reaction Rh(acac)(cod)* → Rh(acac)* + cod* on Rh(211) precovered with 11.2 B per nm², 1.78 nm² cell, acac: acetylacetonate, cod: 1,5-cyclooctadiene by harmonic transition-state theory on r2SCAN+rVV10//rev-vdW-DF2 (remark: the same calculation in rev-vdW-DF2 missed its lab check on clean surfaces' barriers; the barrier may be far too high, as the path may not begin at the reactant's lowest pose; DFT didn't follow the whole path; the slab's lower magnetic state isn't used; may be too fast, as any rise to the separated fragments isn't counted) → log10 of the probability of reaction per surface impingement from the gas at 300 °C 0.0